According to r2SCAN molecular dynamics, the recoil ejection of Cu from the surface of surface obtained by adding 18.2 H atoms per nm² to bare Cu(111) (kick along the outward normal to the Cu atom, which has 9 Cu-Cu and 3 Cu-H bonds to the surface and lies 0.85 Å below the highest atom, 0.66 nm² cell at 0 K, one trajectory after a recoil of 5.688 eV) has a displacement of Cu along the outward surface normal after 13.95 fs of 0.57 angstrom, a displacement of Cu along the outward surface normal after 24.95 fs of 1.01 angstrom, a displacement of Cu along the outward surface normal after 38.15 fs of 1.50 angstrom, a displacement of Cu along the outward surface normal after 53.55 fs of 2.03 angstrom, a displacement of Cu along the outward surface normal after 71.15 fs of 2.53 angstrom and a displacement of Cu along the outward surface normal after 93.15 fs of 3.01 angstrom.
At the HSE06 level, near-interface Sn_Ga in an a-Al2O3/a-InGa3Zn2O8 stack (0.7 Å into the amorphous InGa3Zn2O8 from interface 1, at a site bonded to 4 O) (remark: one site in one model; a metastable level; the glass itself may hold the carrier; includes a wider rearrangement of the stack; not converged with the cell's size; this method missed its lab check; includes rebonding) shows a vertical defect level above the valence band edge of amorphous InGa3Zn2O8, charge state -1 to 0 of 0.79 eV, a relaxation energy after the vertical transition from charge -1 to 0 of 1.49 eV and a ΔQ between the relaxed geometries of charge states 0 and -1 of 21.7 amu^½ Å.
According to DD-PBE0 on HSE06 geometries, the complex formed by N substituting for O and Cu at an interstitial site in corundum (Al2O3) (charge +3, spin 3/2, about C1 symmetry, nucleus: O with 4 Al at 1.89 to 2.17 Å and 1 Cu at 1.93 Å, 2.75 Å from the atom with the most spin) (remark: the sign means little, as η is near 1) has a ¹⁷O NQCC of -2.98 MHz.
At the HSE06 on r2SCAN geometries level, an O atom (bonded to 3 In and 1 Zn; 3.03 Å from the defect) at an O vacancy (charge 0; the missing O was bonded to 1 In and 2 Zn; nearest metals Zn at 1.6 Å, Zn at 1.6 Å, In at 1.8 Å, In at 3.1 Å and In at 3.6 Å) in amorphous InZnO_x (In/Zn = 5/1) (remark: such values missed their lab check; a learned potential made the glass; the sign means little, as η is near 1) shows an electric quadrupole coupling constant C_Q of the O-17 nucleus of 1.34 MHz.
According to HSE06, S on N's site next to a vacancy of Al in wurtzite AlN [P63mc] (charge +1, spin 3/2, about Cs symmetry, nucleus: Al with 4 N at 1.88 to 1.90 Å, 1.88 Å from the atom with the most spin) (remark: the ground state is unsure; the isotropic part lacks core polarization) has a ²⁷Al Fermi contact coupling A_iso of -9.40 MHz and a ²⁷Al dipolar hyperfine coupling b (A_∥ = a_iso + 2b) of 0.29 MHz.
According to r2SCAN, yttrium interstitial in amorphous TaC (relaxed from the largest voids, mean over sites) (remark: this method missed its lab check; a learned potential made the glass; an estimate, as the glass settled further at some sites; the glass settled further at some sites; other atoms move most in some hops; single hops understate the barrier to diffusion) has an E_sol at the TS of the minimum-barrier hop (vs. bulk Y) of 1.53 eV.
At the optB86b-vdW level, a bilayer of GaSe-type Ga2SeTe (Te-Ga-Ga-Se from the bottom) on SnSe2 in AbC CbbC stacking (sites lettered from the bottom, anions in capitals, strained to a common lattice) (remark: not checked against measurements; rough, as the gap is nearly or fully closed; sensitive to the choice of valence shells) shows an energy relative to AbC AccA stacking of 97.14 meV per unit cell and a van der Waals gap (distance between facing atomic planes) of 3.938 angstrom.
At the HSE06 at r2SCAN's lattice level, the complex formed by Al substituting for Ge and Si substituting for Ge in alpha-quartz GeO2 [P3121, No. 152] (charge -1, C1 symmetry, local vibrational mode: the 3rd highest of 11) (remark: its lab check passed, but had no case like this; may lie within the host's longitudinal optical band) shows an ω_harm of 1021 cm⁻¹.
At the r2SCAN+rVV10 level, the reaction Hf-O + CH3OH → Hf-OCH3 + H-O of one molecule with one Hf-O bond in HfSiO4 glass (at one 2.02 Å bond picked as typical, with the attacked Hf bonded to 6 O, and the leaving O to 3 Hf at angles of 113° and 147° to the bond) (remark: barely checked against measurements; a learned potential made the glass; other bonds change too; probably about 0.2 eV too low, to judge by coupled cluster on molecules; the search is unsure in glasses with a metal; the attacked bond doesn't fully break) shows a barrier height ΔE‡ relative to the infinitely separated molecule and glass of 0.85 eV.
According to RPBE on r2SCAN+rVV10 geometries, single Zn atom on unsupported 1H-phase WSe2 monolayer with a W vacancy and three of the Se atoms bonded to it also missing, cut from the upper face (remark: not checked against measurements; leaving the opening costs more) has an activation energy for passing through the sheet from above, starting from the landing site of 0.32 eV and an E_a for penetration of the sheet from below, from the landing site of 0.14 eV.
At the r2SCAN level, substitutionally W-doped Zn2SnO4 (P4122) (12.5% of Zn sites, 3.1×10²¹ cm⁻³) (periodic array of neutral dopants, site beside 6 O, at the undoped r2SCAN lattice, site symmetry 2, no spin-orbit coupling) (remark: the same calculation in HSE06 missed its lab check) shows an optical effective mass along the c axis (undoped host, rigid bands, same electron concentration) of 0.580 m_e and a rigid-band optical mass m*_opt perpendicular to c of the undoped crystal at matched electron density of 0.596 m_e.
At the r2SCAN level, a Ga atom (bonded to 6 O; 3.15 Å from the defect) at interstitial H (charge -1; as H on metal; nearest metals In at 1.7 Å, In at 2.3 Å, Ga at 3.0 Å, In at 3.1 Å and Ga at 3.1 Å) in amorphous InGaO_x (In/Ga = 1/2) (remark: such values missed their lab check; a learned potential made the glass; usually not the lowest form at this charge) shows a ⁷¹Ga NMR quadrupolar coupling parameter C_Q of 23.3 MHz and a η_Q of 0.55.
According to CCSD(T)//ωB97X-D3(BJ), the gas-phase dissociative ionization e⁻ + SbMe2(NHtBu) → SbMe(NHtBu) + CH3⁺ + 2 e⁻ (remark: not checked against measurements) has a minimum energy thermochemically required for the reaction at 0 K of 12.25 eV.
At the ωB97M-V//r2SCAN+rVV10 with a CCSD(T) cluster correction level, the reaction N-H* + N-Si(SiCl3)Cl2* → (N)2Si(SiCl3)Cl* + HCl (later ligand exchange; following N-H* + Si2Cl6 → N-Si(SiCl3)Cl2* + HCl; the grafted Si is bonded to one NH of the surface; SiCl3 = trichlorosilyl) on β-Si3N4(0001) with 6.0 NH2 and 6.0 NH per nm² (1.50 nm² cell) (remark: r2SCAN+rVV10 missed its lab check on barriers; may be largely strain; the saddle may be that of another motion) shows an energy barrier from a local minimum to a saddle point, largest along the path of 1.56 eV.
At the RPBE//r2SCAN+rVV10 level, the removal of one surface atom as RhF3(g) on initially bare Rh(111), after adsorbing 16.1 F per nm² (0.75 nm² cell) (remark: not checked against measurements; a rebuilt layer, which a real surface needn't reach; an upper bound; r2SCAN+rVV10's magnetism here may be an artefact) shows a ΔE_removal at the most favorable site found, with any ligands drawn from the surface of 1.56 eV.
According to r2SCAN, S on Si's site next to interstitial N in diamond cubic Si [Fd-3m] (charge 0, Cs symmetry, local vibrational mode: the highest of 3) (remark: a nearby empty level may soften the modes too much; may depend on the cell's size and k-points) has an ω_harm of 1042 cm⁻¹ and a localised-mode wavenumber in the harmonic approximation for ¹⁵N rather than ¹⁴N on the defect's N site of 1013 cm⁻¹.